At the PBEsol+SOC level, TiWAl3Sn in Fdd2 (remark: doubtful: it includes the strain energy of another functional's geometry) shows a formation energy referenced to the Fdd2 phases of TiWSn4 and TiWAl4 of 41.64 meV atom⁻¹.